Within GGA-PBEsol, NbO6RuSr2 (Fm-3m) is found to have a net magnetic moment of 0.09 μB/atom. CoGeMn (P63/mmc) was studied in AM05, where its calculated band gap equals 0.00 eV. Within PET-OMat-S+D3(BJ) (machine-learned potential), AlAsPTl (Pmm2) is found to have a formation energy of -0.09 eV/atom. Within r²SCAN, CaO3SrV (P2/m) (m/n superlattice, m = 1, n = 1) (remark: not the ground state) is found to have a largest spin moment on one atom of 2.441 μB.